First-principles data

Al₂NP (R3m); PET-OMAD-S (machine-learned potential); bulk modulus: 115 GPa
hafnium titanate (P2/c), (001) slab, thickness t = 5.0 Å; MACE-MPA-0 (machine-learned potential); surface energy: 1.05 J/m2
Na-Sn-Bi compound NaSnBi₂ (P4/mmm); DFT-LDA (remark: doubtful: it includes the strain energy of another functional's geometry); energy of mixing from NaSn3 and NaBi3 in the Pm-3m structure: -7.414 meV/atom
GeBiSbTe4 (R3m), sheet, 1 layer; DFT-LDA (remark: doubtful: it includes the strain energy of another functional's geometry); energy of formation: -0.10 eV/atom
3C-carborundum, N_C, doped with 6.25% nitrogen; DFT (PBEsol); lattice constant a: 4.347 Å; mean distance from the doped site to its 4 nearest neighbours: 1.906 Å; change in volume per atom: -0.856 %
Zn3InAlO6 (R3m), Tl substituting for Zn (site 1 of 3), 1 in 12; MACE-MPA-0 (machine-learned potential); substitution energy: 2.46 eV
Sn₂GeN₄ (P2₁/m); DFT (PBEsol); mean electron mass: 0.13 m_e
Sn6C5Ge (P3m1), Ga substituting for Sn (site 3 of 6), 16.7% Ga; optB88-vdW; density of states within about 0.4 eV of the Fermi level: 0.105 states/eV per atom
trinickel carbide (R3̄c); r2SCAN meta-GGA; density of states within about 0.2 eV of the Fermi level: 0.616 states/eV per atom
zirconium tin sulfide (Zr₃SnS₈) (P3̄m1), 2D slab, 3 layers thick; r2SCAN+rVV10; cleavage energy: 0.29 J/m2
elemental iron (Im3̄m), (001) slab, thickness t = 13.8 Å; DFT (PBEsol); net moment: 2.24 μB/atom
FeTi2S4 (C2/m), (001) surface, 15.2 Å film; AM05 (remark: doubtful); work function: 4.86 eV
Al₂SeS, I_Se in a sheet, sublattice concentration 1/9; TPSS (remark: doubtful: it includes the strain energy of another functional's geometry); substitution energy: 1.96 eV
zirconium titanium silicide (ZrTiSi₂) (P2₁/m), (010) slab, thickness t = 7.4 Å; r2SCAN meta-GGA; density of states within about 0.2 eV of the Fermi level: 0.526 states/eV per atom
Ge₃Si (P6₃mc), Al_Ge (next to 1 Ge and 3 Si), -1.6% equibiaxial strain parallel to (0001), Al doping level 16.7%; r2SCAN meta-GGA (remark: doubtful); net spin moment of the cell: 0.266 μB; largest spin moment on one atom: 0.054 μB
CdZn5S3Se3 (P3m1), Ga substituting for Zn (site 5 of 5), 5% Ga; HSE06 hybrid DFT; computed gap between filled and empty levels: 0.000 eV